First-principles data

Crystal, Symmetry, Functional, Result
Ni2SiP, "Pmn2_1, No. 31", DFT (PBEsol), theoretical density 6.20 g/cm³; density of states at the Fermi level 0.46 per eV per atom
Pb2TeI2, "R-3m, No. 166", vdW-DF3-opt2, theoretical density 6.79 g/cm³; formation energy ΔEcp relative to the most competing phases 9 meV per atom
TiCuSn, "P6_3mc, No. 186", DFT (r2SCAN), theoretical density 7.59 g/cm³; formation energy ΔEcp relative to the most competing phases 9 meV per atom; cohesive energy per atom 4.18 eV/atom
Hf6NiSb2, "P-62m, No. 189", DFT (r2SCAN), theoretical density 12.36 g/cm³; formation energy ΔEcp relative to the most competing phases -67 meV per atom; cohesive energy per atom 5.87 eV/atom; density of states at the Fermi level 0.55 per eV per atom
RbRh2Sb2, "I4/mmm, No. 139", r²SCAN+rVV10, theoretical density 6.88 g/cm³; formation energy ΔEcp relative to the most competing phases -35 meV per atom; cohesive energy per atom 4.15 eV/atom; density of states at the Fermi level 0.32 per eV per atom
La2Au, "Cmcm, No. 63", DFT (r2SCAN), theoretical density 8.17 g/cm³; formation energy ΔEcp relative to the most competing phases 45 meV per atom; cohesive energy per atom 4.35 eV/atom; density of states at the Fermi level 1.07 per eV per atom
InSb2Se4Cl, "C2/m, No. 12", r²SCAN+rVV10, theoretical density 5.66 g/cm³; formation energy ΔEcp relative to the most competing phases 35 meV per atom; cohesive energy per atom 3.08 eV/atom
ZnSc2Te5, P3m1, DFT (PBEsol), theoretical density 5.74 g/cm³; density of states at the Fermi level 0.47 per eV per atom
Na5Li2Hg, "P4/nmm, No. 129", DFT (r2SCAN), theoretical density 2.32 g/cm³; formation energy ΔEcp relative to the most competing phases 22 meV per atom; cohesive energy per atom 1.23 eV/atom; density of states at the Fermi level 0.42 per eV per atom
Si2P4O3F2, "C2, No. 5", r²SCAN+rVV10, theoretical density 2.18 g/cm³; formation energy ΔEcp relative to the most competing phases 41 meV per atom; cohesive energy per atom 5.09 eV/atom
half-Heusler LiMgP, F-43m, DFT (r2SCAN), theoretical density 1.91 g/cm³; formation energy ΔEcp relative to the most competing phases 371 meV per atom
Zr2Si2AsTe, P4/nmm, r²SCAN+rVV10, theoretical density 6.04 g/cm³; formation energy ΔEcp relative to the most competing phases 23 meV per atom; cohesive energy per atom 5.41 eV/atom; density of states at the Fermi level 0.23 per eV per atom